First-principles data

[r2SCAN] trigonal Cd2Pb2Se3Te in P3m1, lattice fixed to that of Cd2Hg2Se3Te: median energy of the optical transitions = 4.520 eV
[PET-OMat-S (machine-learned potential)] Ag2CuAl9 in C2/m: shear modulus (Hill average) = 10.40 GPa, Young's modulus (Hill average) = 29.90 GPa, Poisson's ratio (Hill average) = 0.437, longitudinal speed of sound in a polycrystal = 4.596 km/s, transverse speed of sound in a polycrystal = 1.535 km/s, elastic Debye temperature = 204.8 K